Simulation summary

r2SCAN gives MgS [R3m] a D$_{calc}$ of 2.063 g/cm³, a mean nearest-neighbour distance of 2.451 angstrom, a lattice parameter a of 4.015 angstrom, a unit-cell edge length c of 39.01 angstrom and a mean distance between the sulfur site and the 4 closest atoms of 2.452 angstrom. Experimentally, MgS (cubic, Fm-3m) has a density of 2.68 g/cm³ (theoretical density).
PBEsol+DMFT predicts that L10 CoFe [P4/mmm] has a maximum long-time d-shell magnetic moment in the paramagnetic phase of 1.691 Bohr magnetons, a largest instantaneous d-shell magnetic moment of 2.343 Bohr magnetons and a mass enhancement m*/m of 3.264.
r2SCAN gives Ga$_4$P$_3$As [P$\bar{4}$3m, no. 215] a calculated direct gap E$_g$,dir of 1.568 eV.
mBEEF gives famatinite (Cu$_3$SbS$_4$) (+2% uniaxial deformation along [100]) a D(E) averaged from about 0.2 eV below to about 0.2 eV above E$_F$ of 0.166 states/eV per atom.
r2SCAN gives Ba2HFI2 [P-4m2] (-0.8% uniaxial strain along [110]) a volume of 29.1 Å³/atom.
r2SCAN gives monoclinic InGaAl4P2As4 [#8] a calculated energy band gap of 1.85 eV.
PBEsol predicts that Cu$_4$AlSn [F$\bar{4}$3m, no. 216] (remark: without LO-TO splitting) has a highest phonon wavenumber at q = 0 (without LO–TO splitting) of 332 1/cm.
r2SCAN predicts that In$_5$SnSb$_3$Te [P1, no. 1] (-1.2% uniaxial deformation along [010]) has a volume of 35.6 Å³/atom.
LDA predicts that CuAl2-type AgIn$_2$ ((001) plane strained biaxially by -2%) has a D(E) averaged from about 0.2 eV below to about 0.2 eV above E$_F$ of 0.385 states/eV per atom.
PBEsol gives GaAl$_5$P$_5$As [Cm, no. 8] an incompressibility of 84 GPa.
r2SCAN gives MgCu3In2 [P-3m1] a D(E) averaged from about 0.2 eV below to about 0.2 eV above E$_F$ of 0.261 states/eV per atom, a direction-averaged ω$_p$ of 7.087 eV, a ħω_p,ab of 7.119 eV, an unscreened plasma frequency along c of 7.023 eV, an orientation-averaged ρλ product of 11.49 10⁻¹⁶ Ω m² and a ρλ figure of merit for basal-plane transport of 11.62 10⁻¹⁶ Ω m².
HSE06 gives ZnNi$_2$In [P6$_3$/mmc, no. 194] a calculated energy band gap of 0.00 eV.
r2SCAN gives CeCuGe [P6$_3$/mmc, no. 194] a ΔE$_f$ of -0.70 eV per atom.
PBEsol predicts that Ir2PdGa [P4/mmm] has a volume of 14.1 Å³/atom.
r2SCAN gives TaGa [P2$_1$/m, no. 11] a calculated energy band gap of 0.00 eV.
HSE06 gives Sn$_7$Se$_5$Te$_2$ [R$\bar{3}$m, no. 166] a calculated energy band gap of 0.00 eV.